Computed values

Nb4CSb2P [P-3m1] was studied in HSE06, where its density of states within about 0.2 eV of the Fermi energy equals 0.400 states/eV per atom.